Calculated properties

crystal  system  method  remark  result
amorphous InGaZnO4  O atom (bonded to 1 Ga and 3 Zn; 3.43 Å from the defect) at an O vacancy (charge +2; the missing O was bonded to 1 Ga and 2 Zn; nearest metals Zn at 2.2 Å, Ga at 2.5 Å, Zn at 2.8 Å, Ga at 3.1 Å and Ga at 3.5 Å)  HSE06 on r²SCAN geometries  such values missed their lab check; a learned potential made the glass  quadrupole coupling C_Q of ¹⁷O -2.38 MHz
amorphous-phase Ga₂O₃  O atom (neighbours Ga at 1.86 Å (which has 4 O), Ga at 1.89 Å (5 O), Ga at 1.98 Å (4 O); 2.69 Å from the defect) at interstitial H (charge -1; as H on metal; nearest metals Ga at 1.6 Å, Ga at 2.3 Å, Ga at 2.6 Å, Ga at 2.7 Å and Ga at 3.1 Å)  LAK on r²SCAN geometries  such values missed their lab check; a learned potential made the glass; usually not the lowest form at this charge; includes a lasting rearrangement of the glass  quadrupole coupling C_Q of ¹⁷O 4.54 MHz; field-gradient asymmetry η 0.67
amorphous 2:1:1 indium-gallium-zinc oxide  O atom (bonded to 4 In; 3.34 Å from the defect) at interstitial H (charge -1; as a hydroxyl; nearest metals Zn at 2.5 Å, Zn at 2.6 Å, In at 2.6 Å, In at 2.8 Å and Ga at 2.8 Å)  r2SCAN meta-GGA  such values missed their lab check; a learned potential made the glass; metals trap two of the electrons, and in HSE06 such forms are almost never as stable as charge +1; includes a lasting rearrangement of the glass; the sign means little, as η is near 1  quadrupole coupling C_Q of ¹⁷O 2.93 MHz; field-gradient asymmetry η 0.97
In-Zn-O in the amorphous phase (In:Zn at. ratio 1:2)  O atom (bonded to 2 In and 2 Zn; 2.71 Å from the defect) at an O vacancy holding two H (charge +2; as one H on metal and a hydroxyl; the missing O was bonded to 2 In and 2 Zn; nearest metals Zn at 2.0 Å, In at 2.1 Å, In at 2.6 Å, Zn at 3.0 Å and Zn at 3.0 Å)  HSE06 on r²SCAN geometries  such values missed their lab check; a learned potential made the glass  quadrupole coupling C_Q of ¹⁷O 2.15 MHz
Ga-Zn-O in the amorphous phase (Ga:Zn at. ratio 1:1)  O atom (bonded to 2 Ga and 1 Zn; 3.60 Å from the defect) at interstitial H (charge +1; as a hydroxyl; nearest metals Ga at 2.4 Å, Ga at 2.4 Å, Ga at 2.9 Å, Ga at 3.1 Å and Ga at 3.7 Å)  r2SCAN meta-GGA  such values missed their lab check; a learned potential made the glass  quadrupole coupling C_Q of ¹⁷O 6.60 MHz; field-gradient asymmetry η 0.40
In-Ga-O in the amorphous phase (In:Ga at. ratio 2:1)  O atom (bonded to 1 In and 2 Ga; 2.81 Å from the defect) at interstitial H (charge -1; as H on metal; nearest metals In at 1.9 Å, Ga at 2.4 Å, In at 2.6 Å, Ga at 2.9 Å and In at 3.0 Å)  LAK on r²SCAN geometries  such values missed their lab check; a learned potential made the glass; usually not the lowest form at this charge  quadrupole coupling C_Q of ¹⁷O -4.32 MHz
amorphous 4:1:1 indium-gallium-zinc oxide  O atom (bonded to 4 In; 2.92 Å from the defect) at an O vacancy holding one H (charge -1; as H on metal; the missing O was bonded to 1 In and 2 Ga; nearest metals Zn at 1.7 Å, In at 1.8 Å, In at 2.3 Å, In at 2.4 Å and Ga at 3.5 Å)  HSE06 on r²SCAN geometries  such values missed their lab check; a learned potential made the glass; metals trap two of the electrons, and in HSE06 such forms are almost never as stable as charge +1  quadrupole coupling C_Q of ¹⁷O 2.32 MHz
amorphous In-Ga-Zn oxide (In:Ga:Zn = 1:1:2)  O atom (bonded to 1 In and 2 Zn at 1.88 to 2.06 Å), defect-free, quenched sample 3  r2SCAN meta-GGA  such values missed their lab check; a learned potential made the glass  quadrupole coupling C_Q of ¹⁷O 3.96 MHz; field-gradient asymmetry η 0.64